DFT results

Q: What does r²SCAN+rVV10 give for the (211) surface of BiIn3Te2 (I4/mmm)?
A: The work function Φ is 4.43 eV.

Task: estimate the r2SCAN meta-GGA result for the (001) surface of RbAu3Sn4 (P4/mmm).
Answer: work function Φ 1.76 eV

Q: What does r2SCAN meta-GGA give for the (103) surface of Y3HgS (Pnma)?
A: The work function Φ is 3.25 eV.

Task: estimate the r2SCAN meta-GGA result for the (021) surface of Zr2CuSi4 (Cmcm).
Answer: work function Φ 4.59 eV

Task: estimate the r2SCAN meta-GGA result for the (100) surface of cubic Ag2TiIn (Fm-3m).
Answer: work function Φ 4.17 eV

Task: estimate the r2SCAN meta-GGA result for the (121) surface of tetragonal TcIr4 (I4/m).
Answer: work function Φ 5.37 eV

Task: estimate the r2SCAN meta-GGA result for the (101) surface of monoclinic Y3Hf2N4 (C2/m).
Answer: work function Φ 2.17 eV

Task: estimate the r2SCAN meta-GGA result for the (111) surface of tetragonal VWNi6 (P4/mmm).
Answer: work function Φ 4.69 eV

Task: estimate the r2SCAN meta-GGA result for the (12-34) surface of trigonal Sc3Cu2Ga (P-3m1).
Answer: work function Φ 3.49 eV

Task: estimate the r2SCAN meta-GGA result for the (210) surface of Pd4InGe (Pnma).
Answer: work function Φ 4.68 eV

Q: What does r²SCAN+rVV10 give for the (103) surface of tetragonal TlCu2Te2 (I4/mmm)?
A: The work function Φ is 4.75 eV.

Q: What does r2SCAN meta-GGA give for the (221) surface of Nb3Bi (Pm-3n)?
A: The work function Φ is 3.78 eV.

Task: estimate the r2SCAN meta-GGA result for the (10-11) surface of trigonal DyAl2Ge2 (P-3m1).
Answer: work function Φ 3.48 eV

Q: What does r2SCAN meta-GGA give for the (131) surface of monoclinic Y6RhS5 (C2/m)?
A: The work function Φ is 2.82 eV.

Task: estimate the r2SCAN meta-GGA result for the (001) surface of monoclinic Sc2Rh3Ge5 (C2/c).
Answer: work function Φ 4.41 eV

Q: What does r2SCAN meta-GGA give for the (21-30) surface of Ca2RuGa3 (P63/mmc)?
A: The work function Φ is 3.25 eV.